{"formula": "RhAg₈(001)", "sg": "I4/mmm, No. 139", "case": "8.1 Å film", "xc": "vdW-DF-C09", "work function [eV]": 4.45}
{"formula": "PtAu(100)", "sg": "Cmmm, No. 65", "case": "5.6 Å film", "xc": "HSEsol", "work function [eV]": 5.22}
{"formula": "In₂CoNiSb₂(11-20)", "sg": "R3m, No. 160", "case": "4.3 Å film", "xc": "HSE12", "work function [eV]": 4.36}
{"formula": "Ag₇Al₃(110)", "sg": "Pmm2, No. 25", "case": "9.4 Å film", "xc": "PBEsol", "work function [eV]": 4.56}
{"formula": "Y₂CuAl₃(11-20)", "sg": "P3m1, No. 156", "case": "4.4 Å film", "xc": "HSE06", "work function [eV]": 3.51}
{"formula": "Ti₃V", "case": "thin film exposing the (110) face, about 11 Å thick, with Ta for the outermost Ti", "xc": "MGGAC", "work function [eV]": 3.75}
{"formula": "InPd₄Sb₃(010)", "sg": "Imm2, No. 44", "case": "11.2 Å film", "xc": "PBEsol", "work function [eV]": 4.76}
{"formula": "Rh5NiIn6", "sg": "P2/m", "case": "(001) surface, 6.8 Å film", "xc": "r2SCAN+rVV10", "remark": "doubtful: the k-mesh, or the interpolation on it, may be too coarse", "work function [eV]": 4.75}
{"formula": "BaPdAgZn", "case": "thin film exposing the (11-20) face, about 9 Å thick, with Au for the outermost Ag", "xc": "HSE06", "work function [eV]": 3.16}
{"formula": "Y₂ZnIn", "case": "thin film exposing the (110) face, about 8 Å thick, with Al for the outermost In", "xc": "PBEsol", "work function [eV]": 3.69}
{"formula": "TaPd(101)", "sg": "P4/mmm, No. 123", "case": "11.5 Å film", "xc": "HSE06", "work function [eV]": 4.70}
{"formula": "ScRhGe(010)", "sg": "Pnma, No. 62", "case": "4.1 Å film", "xc": "EV93", "work function [eV]": 3.59}
{"formula": "Nb₄CoAs(101)", "sg": "P4/mcc, No. 124", "case": "3.9 Å film", "xc": "r2SCAN+rVV10", "work function [eV]": 4.17}
{"formula": "Sr₃PdSn₃Bi₂(10-10)", "sg": "P-62m, No. 189", "case": "7.1 Å film", "xc": "HSE06", "remark": "doubtful", "work function [eV]": 2.77}
{"formula": "Nb₃MoRu₂(010)", "sg": "Cmmm, No. 65", "case": "13.4 Å film", "xc": "r2SCAN", "work function [eV]": 4.47}
{"formula": "CaAuGa", "case": "thin film exposing the (100) face, about 8 Å thick (on the ordered crystal's own axes)", "xc": "PBEsol", "work function [eV]": 2.93}